Computed values

DFT (r2SCAN) run on Sr2La4Ti5O18 in R-3 finished: crystallographic density Dx = 5.92 g/cm3, cohesive energy Ec = 6.82 eV/atom
DFT (r2SCAN) run on CsPb2S2F in Imm2 finished: crystallographic density Dx = 6.26 g/cm3, cohesive energy Ec = 3.54 eV/atom
r²SCAN+rVV10 run on Cd3ZnAl8Te16 in P-4 finished: crystallographic density Dx = 4.96 g/cm3, E_compound − E_competing phases = 2 meV atom⁻¹, cohesive energy Ec = 3.25 eV/atom
rev-vdW-DF2 run on RbCu2S2 in Pnnm finished: crystallographic density Dx = 3.69 g/cm3, E_compound − E_competing phases = 77 meV atom⁻¹, total DOS at the Fermi energy = 0.43 per eV per atom
DFT-PBE run on Ba4CdGe6 in P-6m2 finished: crystallographic density Dx = 5.37 g/cm3, E_compound − E_competing phases = 27 meV atom⁻¹, cohesive energy Ec = 3.31 eV/atom, total DOS at the Fermi energy = 0.46 per eV per atom
DFT (r2SCAN) run on LiPd4InGe in P4/mmm finished: crystallographic density Dx = 9.25 g/cm3, E_compound − E_competing phases = 29 meV atom⁻¹, cohesive energy Ec = 4.02 eV/atom, total DOS at the Fermi energy = 0.21 per eV per atom
DFT (r2SCAN) run on SrSnS2 in Fd-3m finished: crystallographic density Dx = 4.24 g/cm3, E_compound − E_competing phases = 102 meV atom⁻¹, cohesive energy Ec = 4.12 eV/atom
DFT (r2SCAN) run on calcium nitride hydride in R-3m finished: crystallographic density Dx = 2.48 g/cm3, E_compound − E_competing phases = -49 meV atom⁻¹, cohesive energy Ec = 3.77 eV/atom
DFT (r2SCAN) run on Y2ScMg2Ga in P4/mmm finished: crystallographic density Dx = 3.86 g/cm3, E_compound − E_competing phases = 59 meV atom⁻¹, cohesive energy Ec = 3.37 eV/atom, total DOS at the Fermi energy = 0.69 per eV per atom
r²SCAN+rVV10 run on LaSbN2 in C2/c finished: crystallographic density Dx = 7.06 g/cm3, cohesive energy Ec = 4.87 eV/atom
r²SCAN+rVV10 run on Nb2CI2 in P-3m1 finished: crystallographic density Dx = 7.03 g/cm3, E_compound − E_competing phases = 115 meV atom⁻¹, cohesive energy Ec = 5.40 eV/atom, total DOS at the Fermi energy = 0.19 per eV per atom
DFT (r2SCAN) run on CaGa2 in P6_3/mmc finished: crystallographic density Dx = 4.73 g/cm3, E_compound − E_competing phases = -36 meV atom⁻¹, cohesive energy Ec = 3.19 eV/atom, total DOS at the Fermi energy = 0.09 per eV per atom
DFT (r2SCAN) run on ThSb in Pm-3m finished: crystallographic density Dx = 10.09 g/cm3, E_compound − E_competing phases = 164 meV atom⁻¹, cohesive energy Ec = 5.18 eV/atom, total DOS at the Fermi energy = 0.50 per eV per atom
DFT (r2SCAN) run on Ca2CuSi3 in Imm2 finished: crystallographic density Dx = 3.20 g/cm3, E_compound − E_competing phases = 98 meV atom⁻¹, cohesive energy Ec = 4.15 eV/atom, total DOS at the Fermi energy = 0.46 per eV per atom
DFT (r2SCAN) run on BaAcTl2 in P4/mmm finished: crystallographic density Dx = 8.66 g/cm3, E_compound − E_competing phases = 13 meV atom⁻¹, cohesive energy Ec = 2.94 eV/atom, total DOS at the Fermi energy = 0.74 per eV per atom
r²SCAN+rVV10 run on CsCu2O(OH) in Cm finished: crystallographic density Dx = 4.46 g/cm3, E_compound − E_competing phases = 87 meV atom⁻¹, cohesive energy Ec = 3.75 eV/atom